Computed values

crystal, symmetry, case, theory, computed energy band gap [eV]
MgCo2O3, "P3m1, no. 156", -, GGA-PBEsol, 0.00
ordered WS1.5Se0.5, -, "2D slab, in-plane εxx = εyy = +4%", MS2, 0.92